Simulation summary

InGa2N3 (indium gallium nitride) (space group I-4m2, tetragonal), neutral indium monovacancy, 30-atom cell, from the pure elements / PET-OMat-S (machine-learned potential) / formation energy E_f 5.6 eV
ordered Ge0.3Si0.7 (space group P1, triclinic), neutral silicon monovacancy (site 2 of 7), 30-atom cell, Ge-rich / MACE-MPA-0 (machine-learned potential) / formation energy E_f 2.5 eV
SiAl2 (space group P-3m1, trigonal), neutral silicon monovacancy, 27-atom cell, Al-rich / PET-OMat-S (machine-learned potential) / formation energy E_f 0.0 eV
Si3GeSn2 (space group P3m1), neutral Ge vacancy, 24-atom cell, from the pure elements / PBEsol / formation energy E_f 2.1 eV
stishovite (SiO2) (space group P42/mnm, tetragonal), neutral oxygen monovacancy, 24-atom cell, Si-rich / LDA (remark: doubtful: it includes the strain energy of another functional's geometry) / formation energy E_f 2.5 eV
ordered Bi2Se0.5Te2.5, neutral tellurium monovacancy (site 1 of 3) in a sheet, 20-atom cell, from the pure elements / PET-OMat-S (machine-learned potential) / formation energy E_f 1.5 eV
K3ZnH5 (potassium zinc hydride) (space group I4/mcm, tetragonal), neutral zinc monovacancy, 36-atom cell, from the pure elements / AM05 (remark: doubtful: it includes the strain energy of another functional's geometry) / formation energy E_f 3.1 eV
CuAu-I-type GaAs0.5Sb0.5, neutral antimony-on-arsenic antisite defect, 32-atom cell, from the pure elements / PET-MAD-S 1.6 (machine-learned potential) / formation energy E_f 0.4 eV
InGaSb2 (space group P-4m2), neutral Ga vacancy (site 1 of 2), 24-atom cell, from the pure elements / PET-OMat-S+D3(BJ) (machine-learned potential) / formation energy E_f 2.0 eV
Y2O3 (space group R-3c), neutral H interstitial, 30-atom cell, Y-rich / PBE (remark: doubtful: it includes the strain energy of another functional's geometry) / formation energy E_f 2.4 eV
Pb6SnSe7 (lead tin selenide) (space group I4/mmm, tetragonal), neutral interstitial lead, 28-atom cell, from the pure elements / PBEsol (remark: doubtful: it includes the strain energy of another functional's geometry) / formation energy E_f 1.5 eV
MoSeS (space group P-3m1), neutral S-on-Mo antisite (next to 6 Se), 36-atom cell, from the pure elements / rev-vdW-DF2 / formation energy E_f 5.4 eV
α-NbPd3, neutral niobium monovacancy, 36-atom cell, Nb-rich / r²SCAN (remark: doubtful: it includes the strain energy of another functional's geometry) / formation energy E_f 2.5 eV
MoPt2Si3 (molybdenum platinum silicide) (space group Pmc21, orthorhombic), neutral platinum monovacancy (5-fold site), 24-atom cell, from the pure elements / MACE-MPA-0 (machine-learned potential) / formation energy E_f 2.1 eV
ordered K0.5Na0.5I (space group R-3m, rhombohedral), neutral potassium-on-sodium antisite defect, 28-atom cell, from the pure elements / LDA (remark: doubtful: it includes the strain energy of another functional's geometry) / formation energy E_f -0.5 eV
YNbO4 (yttrium niobium oxide) (space group P2/c, monoclinic), neutral yttrium monovacancy, 24-atom cell, from the pure elements / PBEsol / formation energy E_f 14.8 eV